First-principles data

Formula  System  Method  Remark  Base-10 logarithm of the per-site net rate in s⁻¹ at 150 °C, assuming no competing reactions  Base-10 logarithm of the per-site net rate in s⁻¹ at 250 °C, assuming no competing reactions  Base-10 logarithm of the per-site net rate in s⁻¹ at 350 °C, assuming no competing reactions  Base-10 logarithm of the per-site net rate in s⁻¹ at 450 °C, assuming no competing reactions
methylated amorphous SiO$_{2}$ with 2.8 × 10¹⁴ Si-CH$_{3}$/cm² and 1.4 × 10¹⁴ OH/cm² (SiOCH model)  reaction O-H* + butanal → O-(butanal·H)*, 1.45 nm² surface unit cell, gas-phase pressure of 10 Pa  transition-state theory on optB88-vdW//r²SCAN+rVV10  r2SCAN+rVV10 missed its lab check on sticking probabilities; one patch of a glass that a learned potential made; the product can fall back, so it assumes a further step that takes 1 s; the slab may have a lower form  -9.3  -7.9  -8.5  -9.3